Simulation summary

| Formula | Space group | System | Theory | Remark | Result |
|---|---|---|---|---|---|
| La-Zn-Sn compound La5Zn2Sn | I4/mcm | V_{La}⁰ (14-fold site), supercell size: 32 atoms, reference: pure elements | r2SCAN+SOC | doubtful: it includes the strain energy of another functional's geometry | E_form 1.66 eV |
| NbVO5 | P21/m | (010) surface, 3.7 Å film | HSE | - | computed smallest direct gap 3.902 eV |
| Sc-Zr-Ga compound Sc2ZrGa2 | P4/mbm | - | r²SCAN | - | volume per atom 20.0 Å³/atom |
| Bi4SSe5 | Cm | - | PET-MAD-S 1.6+D3(BJ) (machine-learned potential) | - | formation energy from the elements -0.46 eV per atom |